Simulation summary

Within r2SCAN+rVV10, wurtzite-type AlN with strontium substituted on 4.17% and tin on 4.17% of the cation sites (zero stress, one Al44Sr2Sn2N48 special quasirandom structure (SQS), single-domain) (remark: this method missed its lab check) is found to have a piezoelectric coefficient d33 of 6.0 pm/V, a piezoelectric coefficient d31 of -2.4 pm/V, a piezoelectric coefficient d15 of -3.5 pm/V and an effective d33,f of a film clamped by its substrate, along c of 4.50 pm/V.
Within r2SCAN+rVV10, wurtzite AlN with Y on 8.33% of the cation sites (stress-free, one quasi-random Al44Y4N48 cell, single domain) (remark: this method missed its lab check) is found to have a piezoelectric coefficient d33 of 7.3 pm/V, a piezoelectric coefficient d31 of -3.0 pm/V, a piezoelectric coefficient d15 of -3.2 pm/V and an effective d33,f of a film clamped by its substrate, along c of 5.20 pm/V.
Within r2SCAN+rVV10, Er-doped wurtzite GaN with Er on 16.7% of cation sites (zero stress, one Ga40Er8N48 special quasirandom structure (SQS), single-domain) (remark: this method missed its lab check) is found to have a piezoelectric coefficient d33 of 7.0 pm/V, a piezoelectric coefficient d31 of -3.2 pm/V, a piezoelectric coefficient d15 of -4.2 pm/V and an effective d33,f of a film clamped by its substrate, along c of 4.49 pm/V.
Within HSE, Pca2₁ HfO2 with 6.25% Sn on the cation sites (at zero stress, single quasirandom Hf30Sn2O64 supercell without domain walls, tensor axes: 1 long axis, 3 along P (P = 0 in fluorite)) (remark: not checked against measurements) is found to have a piezoelectric coefficient d33 of -2.7 pm/V, a piezoelectric coefficient d31 of -7.8 pm/V, a piezoelectric coefficient d32 of -1.2 pm/V, a piezoelectric coefficient d15 of -5.8 pm/V, a piezoelectric coefficient d24 of 4.3 pm/V and an effective d33,f of a film clamped by its substrate, along c of -4.45 pm/V.
Ga,Nb-codoped polar orthorhombic Hf0.5Zr0.5O2 (Pca2₁) with 12.5% Ga and 12.5% Nb on the cation sites (at zero stress, single quasirandom Hf12Zr12Ga4Nb4O64 supercell without domain walls, tensor axes: 1 long axis, 3 along P (P = 0 in fluorite)) was studied in r²SCAN (remark: not checked against measurements; the polar phase is strongly distorted; uncertain, as one strain is very soft; functionals disagree widely), where its piezoelectric coefficient d33 equals -8.8 pm/V.
Co-doped polar orthorhombic HfO2 (Pca2₁) with Co on 9.38% of cation sites and charge-compensating vacancies on 4.69% of O sites (at zero stress, single quasirandom Hf29Co3O61 supercell without domain walls, tensor axes: 1 long axis, 3 along P (P = 0 in fluorite)) was studied in HSE (remark: not checked against measurements), where its piezoelectric coefficient d33 equals -1.4 pm/V, its piezoelectric coefficient d31 equals 0.5 pm/V, its piezoelectric coefficient d32 equals -1.9 pm/V, its piezoelectric coefficient d15 equals 2.3 pm/V, its piezoelectric coefficient d24 equals 11.9 pm/V and its effective d33,f of a film clamped by its substrate, along c equals -1.94 pm/V.
Within DFT-LDA, Pca2_1 Hf0.5Zr0.5O2:Y with 6.25% Y on the cation sublattice and 1.56% compensating plus 1.56% uncompensated V_O on the O sublattice (at zero stress, single quasirandom Hf15Zr15Y2O62 supercell without domain walls, tensor axes: 1 long axis, 3 along P (P = 0 in fluorite)) (remark: not checked against measurements) is found to have a piezoelectric coefficient d33 of -3.9 pm/V, a piezoelectric coefficient d31 of 0.1 pm/V, a piezoelectric coefficient d32 of -2.6 pm/V, a piezoelectric coefficient d15 of -1.4 pm/V, a piezoelectric coefficient d24 of 7.7 pm/V and an effective d33,f of a film clamped by its substrate, along c of -4.75 pm/V.
Within HSE, the polar o-phase of Hf0.5Zr0.5O2 (Pca2_1) with Si substituting 3.12% of the cations and 3.12% of the O sites left vacant without charge compensation (at zero stress, single quasirandom Zr16Hf15SiO62 supercell without domain walls, tensor axes: 1 long axis, 3 along P (P = 0 in fluorite)) (remark: not checked against measurements) is found to have a piezoelectric coefficient d33 of -1.0 pm/V, a piezoelectric coefficient d31 of -4.2 pm/V, a piezoelectric coefficient d32 of -3.1 pm/V, a piezoelectric coefficient d15 of -3.4 pm/V, a piezoelectric coefficient d24 of 5.9 pm/V and an effective d33,f of a film clamped by its substrate, along c of -2.98 pm/V.